1. ZnLaPS (R3̄m, no. 166), (112̄0)-oriented surface, 10.8 Å thick layer: r²SCAN+SOC (remark: doubtful: it includes the strain energy of another functional's geometry) surface energy 0.52 J m⁻²
2. In₄Ti₅ (I4/mmm, no. 139), (1 1 0)-oriented surface, 14.3 Å thick layer: HSE06 (remark: doubtful: it includes the strain energy of another functional's geometry) surface energy 1.77 J m⁻²
3. Ti₃Se (I4̄, no. 82), (1 0 0)-oriented surface, 10.1 Å thick layer: BEEF-vdW (remark: doubtful: it includes the strain energy of another functional's geometry) surface energy 1.75 J m⁻²
4. Al₂CrNb₃C₂ (P3m1, no. 156), (112̄0)-oriented surface, 6.1 Å thick layer: PET-OMat-S (machine-learned potential) surface energy 2.40 J m⁻²